Simulation summary

Pt-Au compound PtAu2 (C2/m), uniaxial strain ∥ [100]: -1.2% / DFT (r2SCAN) / density of states within about 0.2 eV of the Fermi level 0.489 states/eV per atom / uniaxial stress, positive in tension -0.469 GPa
FrAgCuPo2 (I-4m2) / r2SCAN+D3(BJ)-ATM+SOC / density of states within about 0.2 eV of the Fermi level 0.392 states/eV per atom